Formula; Symmetry; Case; Functional; Remark; Result
TaN; P-62m; B trapped at a vacancy of N, B next to 5 Ta, including the vacancy's formation, B taken from α-rhombohedral B, removed N referred to the pure element; RPBE on rescaled r2SCAN geometries; not checked against measurements; E_sol (no ZPE) 1.66 eV
cubic hafnium monocarbide (HfC); Fm-3m; rhodium interstitial defect (Rh_i); optB86b-vdW on r2SCAN geometries; "not checked against measurements; it pushes an atom of C off its site"; Rh defect formation energy (reference: elemental bulk Rh) 7.33 eV
extra La atom in porous organosilicate dielectric (SiCOH) with 2 CH3 : 3 Si; -; charge +1, Fermi level at the gap centre, ⟨lowest-energy site⟩ averaged over the simulation cells; HSE06 on r2SCAN geometries; "not checked against measurements; the glass is a bond-switching model"; solution energy relative to an isolated La atom -4.86 eV
amorphous CaMgSi2O6 with one added Ir atom; -; charge +1, Fermi level at the gap centre, ⟨lowest-energy site⟩ averaged over the simulation cells; r2SCAN+rVV10 on r2SCAN geometries; "not checked against measurements; a learned potential made the glass"; "solution energy with respect to elemental bulk Ir 3.76 eV; solution energy relative to an isolated Ir atom -3.81 eV"
cubic nickel (Ni); Fm-3m; B trapped at a vacancy, FM, B with 8 Ni neighbors, vacancy formation energy included, B chemical potential from B2H6/H2; RPBE; not checked against measurements; "E_sol (no ZPE) 0.92 eV; ZPE-corrected solution energy 0.54 eV"
tetragonal Ti2CN; I4_1/amd; boron interstitial defect (B_i), most stable site, B next to 1 N and 2 C and 1 Ti, B taken from α-rhombohedral B; r2SCAN meta-GGA; not checked against measurements; E_sol (no ZPE) 3.75 eV